Simulation summary

nickel pyrovanadate (Ni2V2O7) (#12) by HSE12 => calculated E_gap 3.5 eV
ZrPd3 (100) (#139), 7.9 Å thick film by r2SCAN+rVV10 => calculated E_gap 0.0 eV
Ag4CuS2 (0001) (#166), 7.1 Å thick film by vdW-DF3-opt2 => calculated E_gap 0.0 eV
copper germanium selenide (Cu2GeSe3) (#36) by r2SCAN50 => calculated E_gap 3.2 eV; vs experiment: Cu2GeSe3 (monoclinic): band gap 0.78 eV
Ti3Te (111) (#221), 11.8 Å thick film by HSE06 hybrid DFT => calculated E_gap 0.0 eV
Sc2BiSbO8 (#71) by HSE06 hybrid DFT => calculated E_gap 2.3 eV
Ca2ScO3 (001) (#71), 14.8 Å thick film by r2SCAN meta-GGA => calculated E_gap 0.0 eV
LaPdZnGa2 (100) (#119), 8.7 Å thick film by HSE12s => calculated E_gap 0.0 eV
ScNiSn (10-10) (#189), 18.5 Å thick film by HSE06 hybrid DFT => calculated E_gap 0.0 eV
Sr2Ir4CuSb3 (#115) by TM => calculated E_gap 0.0 eV
BiSb3Se6 (#11) by HISS+SOC => calculated E_gap 0.7 eV
AgHg2InS4 (010) (#8), 10.3 Å thick film by DFT-LDA => calculated E_gap 0.9 eV
HfZrCoSi2 (#12) by mBEEF => calculated E_gap 0.0 eV
Mo3Co3Al2 (10-10) (#155), 4.0 Å thick film by HSE06 hybrid DFT => calculated E_gap 0.0 eV
magnesium cyanamide (MgCN2), (11-20) slab, ~8 Å thick, outermost Mg replaced by Cd by HSE06 hybrid DFT => calculated E_gap 3.7 eV
WCr, (001) slab, ~13 Å thick ({110} of the parent cubic lattice) by DFT (PBEsol) => calculated E_gap 0.0 eV